RPBE ΔSCF on r²SCAN+rVV10 geometries predicts that a surface Pt atom (bonded to 9 Pt, and to C of the adsorbate; 0.2 Å above the adsorbate-free surface's top heavy atom; one of 2 alike) beside reacted AlEt3 (split into C2H5Al (on Pt) and 2 × C2H5 (on Pt)) on bare Pt(111) (coverage 0.94 per nm²) (remark: its lab check passed, but had no case like this; other products may be lower) has a Pt 4f7/2 BE (vs. EF, one-point calibration to experiment) of 71.44 eV and a XPS chemical shift of Pt 4f7/2 from the substrate component of 0.38 eV.